DFT results

The point defect Se_P (site 1 of 3) in W2P3 (space group C2/m) (substitution level 1/18) was studied in HSE06, where its substitution energy equals 0.43 eV. The point defect Pd_Ge in α-quartz GeO2 (space group P3121) (substitution level 1/9) was studied in AM05 (remark: doubtful: it includes the strain energy of another functional's geometry), where its substitution energy equals 6.59 eV. The point defect Sn_Ta in α-Ta2C (substitution level 1/18) was studied in SevenNet-l3i5 (machine-learned potential), where its substitution energy equals 2.63 eV. The point defect Cl_O (site 3 of 4) in SnGe3O8 (space group P2/m) (substitution level 1/32) was studied in r2SCAN, where its substitution energy equals 4.94 eV. The point defect Sn_Si in Hf5Si3 (space group P63/mcm) (substitution level 1/18) was studied in PET-OMat-S (machine-learned potential), where its substitution energy equals 1.27 eV. Within r²SCAN+SOC, the point defect W_Ti in GaInTi2 (space group P4/mmm) (substitution level 1/16) is found to have a substitution energy of 1.54 eV. Within HSE06, the point defect Cd_Ag in AgPt4La (space group F-43m) (substitution level 1/4) is found to have a substitution energy of -0.85 eV. Within OFR2, the point defect Br_Te in Mo3WSe6Te2 (space group Pmm2) (substitution level 1/4) (remark: doubtful: it includes the strain energy of another functional's geometry) is found to have a substitution energy of 0.37 eV. The point defect Nb_Mn in Sn2Mn (space group I4/mcm) (substitution level 1/8) was studied in PBEsol (remark: doubtful), where its substitution energy equals -0.23 eV. Within HSE06, the point defect Cr_V in AlV2C MAX phase (space group P63/mmc) (substitution level 1/16) is found to have a substitution energy of 2.03 eV. Within HSE06+D3(BJ), the point defect Si_Bi (next to 3 S and 3 Te) in Bi3Sb3S4Te5 (space group P1) (substitution level 1/6) (remark: doubtful) is found to have a substitution energy of 0.71 eV. Zr substituting for Hf (site 2 of 4) in Hf9TiIn2 (space group P4/mmm) (1 in 18) was studied in PBEsol, where its substitution energy equals -0.12 eV. Al substituting for Cd in Na6CdGe2 (space group C2/m) (1 in 4) was studied in r2SCAN, where its substitution energy equals 0.41 eV. The point defect In_Au (next to 10 Au and 2 Ni) in Au7Ni (space group Fm-3m) (substitution level 1/28) was studied in r2SCAN, where its substitution energy equals -0.69 eV. Within r2SCAN, the point defect Cl_P (7-fold site) in Ru12Sc2P7 (space group P-6) (substitution level 1/14) is found to have a substitution energy of 3.89 eV. The point defect Ag_Cd in ZnCdMg2S4 (space group I-42m) (substitution level 1/5) was studied in r²SCAN+D3(BJ)-ATM, where its substitution energy equals 2.43 eV. Within HSE06, the point defect Cd_Nb in Cr3Si-type AlNb3 (substitution level 1/24) is found to have a substitution energy of 0.03 eV. Within MACE-MPA-0 (machine-learned potential), the point defect As_P (next to 4 N) in P4N6O (space group Pnnm) (substitution level 1/16) is found to have a substitution energy of 3.13 eV. Within PET-OMat-S (machine-learned potential), Pb substituting for B in Cu2AlBSe4 (space group I-4) (1 in 4) is found to have a substitution energy of 0.49 eV. Bi substituting for Sn in HfSnS4 (space group C2/m) (1 in 6) was studied in rev-vdW-DF2 (remark: doubtful: it includes the strain energy of another functional's geometry), where its substitution energy equals 0.49 eV. Within r2SCAN, the point defect Ag_Cd (site 2 of 3) in ZnCdTe2 (space group C2) (substitution level 1/9) is found to have a substitution energy of 1.42 eV. Within vdW-DF-cx, Se substituting for O (site 1 of 4) in Zn2SiO4-V (space group Imma) (1 in 16) (remark: doubtful: it includes the strain energy of another functional's geometry) is found to have a substitution energy of 5.71 eV. The point defect Bi_Si in Mg2SiTe4 (space group I-42m) (substitution level 1/8) was studied in r²SCAN+D3(BJ)-ATM, where its substitution energy equals 0.91 eV. The point defect Ge_Sn in Sn2Al3RhLa3 (space group P31m) (substitution level 1/6) was studied in rev-vdW-DF2 (remark: doubtful: it includes the strain energy of another functional's geometry), where its substitution energy equals -0.27 eV. Within r²SCAN+D3(BJ), the point defect Sn_Ge in wurtzite-stannite ZnCu2GeS4 (substitution level 1/4) is found to have a substitution energy of 0.03 eV. The point defect Bi_Se (next to 1 Cd and 3 Zn) in ZnCdSe2 (space group C2) (substitution level 1/18) was studied in PBEsol (remark: doubtful), where its substitution energy equals 2.73 eV. The point defect Ga_S (site 3 of 8) in AsS2 (space group P21) (substitution level 1/16) was studied in r²SCAN+rVV10, where its substitution energy equals 0.75 eV. Within HSE06, Ga substituting for Zn (site 1 of 3) in Sr2Ag3Zn4Sn (space group C222) (1 in 12) (remark: doubtful: it includes the strain energy of another functional's geometry) is found to have a substitution energy of -0.24 eV. Within SevenNet-0+D3(BJ) (machine-learned potential), the point defect Ag_Ca in Sc4MgCaO8 (space group R3m) (substitution level 1/4) (remark: doubtful) is found to have a substitution energy of 6.26 eV. The point defect Fe_Pt (site 5 of 7) in Ag5Pt7 (space group Cm) (substitution level 1/21) was studied in PBEsol, where its substitution energy equals -0.10 eV. The point defect Ag_Pd in Zn3Pd2PtZr3 (space group P31m) (substitution level 1/6) was studied in PBEsol, where its substitution energy equals 1.42 eV. Within LDA, the point defect Pd_B in wurtzite BP (substitution level 1/36) (remark: doubtful: it includes the strain energy of another functional's geometry) is found to have a substitution energy of 3.32 eV.